formula, space group, functional, remark, formation energy [eV/atom]
hexagonal HfCo2Ga, "P6_3/mmc, #194", DFT-PBEsol, -, -0.41
LiNbO3-type ZnGeO3, "R3c, #161", DFT-PBEsol, -, -1.62
YLu2Au5, Amm2, DFT (r2SCAN), -, -0.87
hexagonal VNiGa, "P6_3/mmc, #194", DFT-PBEsol, -, -0.31
monoclinic HfTiW2As4, "Cm, #8", LAK, doubtful: it includes the strain energy of another functional's geometry, -0.37
tetragonal RuNi4Al5, "P4/m, #83", DFT (r2SCAN), doubtful: it includes the strain energy of another functional's geometry, -0.71
orthorhombic CuGa2PSeS, "C222_1, #20", hybrid DFT (HSE06), -, -0.62
La8AgSn2, C2/m, PET-MAD-S 1.6 (machine-learned potential), doubtful: it relaxed to a cell whose proportions differ from the given one's by over 8%, -0.41
monoclinic Hf8C2N3, "C2/m, #12", r²SCAN+SOC, doubtful: it includes the strain energy of another functional's geometry, -1.23
orthorhombic TaNb12Sb3, "Pmmm, #47", DFT-PBEsol, -, -0.26
monoclinic Pd2InSb, "P2_1/c, #14", vdW-DF3-opt1, doubtful: it includes the strain energy of another functional's geometry, -0.46
tetragonal SrCa2LaIr, "P4/mmm, #123", DFT (r2SCAN), -, -0.32
monoclinic Ca2ZnNSb, "P2_1/m, #11", SCAN, doubtful: it includes the strain energy of another functional's geometry, -0.91
CdBiO3, R3, revTPSS, doubtful: it includes the strain energy of another functional's geometry, -1.05
tetragonal Mn4Fe4Co, "I4/mmm, #139", PET-OMat-S (machine-learned potential), -, 0.06
tetragonal ZrCo2As2, "P4/nmm, #129", DFT-PBEsol, -, -0.63